{"compound": "cubic Sr2RuH6", "space_group": "Fm-3m, no. 225", "system": "+1% (001) biaxial strain", "method": "r²SCAN", "calculated density [g cm⁻³]": 4.221, "average nearest-neighbor distance [Å]": 1.936, "shortest Ru–neighbor distance in the first coordination shell [Å]": 1.717, "maximum distance from Ru to its first-shell neighbors [Å]": 1.718, "out-of-plane strain normal to (001) [%]": -0.436, "experiment": "unstrained Sr2RuH6 (fluorite-type metal lattice, Fm-3m): density = 4.25 g/cm³"}